Q: What does GGA-PBEsol give for Ge2PbSn (space group P-4m2)?
A: The density of states N(E) averaged over approximately EF ± 0.2 eV is 0.113 states/eV per atom, the GH is 23.89 GPa, the polycrystalline Young's modulus (Hill) is 61.21 GPa, the elastic stiffness coefficient c11 is 82.53 GPa, the elastic stiffness coefficient c12 is 21.87 GPa and the elastic stiffness coefficient c13 is 35.60 GPa.

Q: What does r²SCAN give for HgSnTe4Ti (space group R3m)?
A: The density of states N(E) averaged over approximately EF ± 0.2 eV is 0.455 states/eV per atom, the spin polarisation in the vicinity of the Fermi level is 60.68 % and the maximum local spin moment is 0.512 μ_B.